Simulation summary

| formula | symmetry | system | theory | remark | electron affinity (EA) [eV] |
|---|---|---|---|---|---|
| Sn2SSe | - | sheet | DFT-LDA | - | 3.56 |
| (0001) GaAlO3 surface | R-3 | 17.7 Å film | HSE06@PBE | - | 2.34 |
| AgBiPCl | R3m | nanosheet, 1 layer | HSE06@PBE | doubtful | 3.48 |
| PbBrI | R3m | nanosheet, 2 layers | rev-vdW-DF2 | doubtful | 4.48 |